Computed values

| compound | symmetry | theory | result |
|---|---|---|---|
| osmium oxide (OsO3) | Pm-3m, #221 | DFT (LDA) | volume 12.7 Å³/atom |
| lanthanum yttrium aluminum oxide (La2YAlO6) | C2/m, #12 | DFT (LDA) | electron effective mass 1.20 m_e |